First-principles data

At the PBEsol level, ordered Rb0.5Cs0.5NaSe0.5S0.5 in Imm2, #44 shows an electron effective mass m* of 0.25 m_0. At the SCAN+rVV10 level, Cd2Sc2O5 in R3m, #160 shows an electron effective mass m* of 0.34 m_0. At the r2SCAN+rVV10 level, Cd2YBiO6 in R3, #146 shows an electron effective mass m* of 0.29 m_0. At the vdW-DF-cx level, Mg2Ge2PBiAs2 in C2, #5 (remark: doubtful: the gap is so narrow that the bands may be inverted) shows an electron effective mass m* of 0.04 m_0. At the r2SCAN level, RbGaSbH in P3m1 shows an electron effective mass m* of 0.08 m_0. According to HISS+SOC, Cu2MgSiSe2Te2 in C2, #5 has an electron effective mass m* of 0.18 m_0. According to HSEsol+SOC, CaGeF6 in R-3, #148 has an electron effective mass m* of 0.63 m_0. At the PBEsol level, CaInCrF6 in P312, #149 shows an electron effective mass m* of 2.07 m_0. According to BEEF-vdW, ordered In0.8Al0.2P0.8Sb0.2 in Imm2, #44 has an electron effective mass m* of 0.05 m_0. According to HSE12, KLi2Sb in R-3m has an electron effective mass m* of 0.24 m_0. According to PBEsol, ordered AgIn0.5Al0.5Se0.5S1.5 in P1, #1 has an electron effective mass m* of 0.13 m_0. According to PBEsol, K2AuH in R-3m, #166 has an electron effective mass m* of 0.41 m_0. At the LDA level, ordered In0.4Al0.6P0.8Sb0.2 in R3m, #160 (remark: doubtful) shows an electron effective mass m* of 0.36 m_0. At the PBEsol level, Tl6MoO12 in R-3, #148 shows an electron effective mass m* of 0.17 m_0. According to r2SCAN, BeAg2TiSe4 in I-4 has an electron effective mass m* of 1.10 m_0. According to r2SCAN+rVV10, ordered Sc0.8Al0.2N in I4/m, #87 (remark: doubtful) has an electron effective mass m* of 0.29 m_0.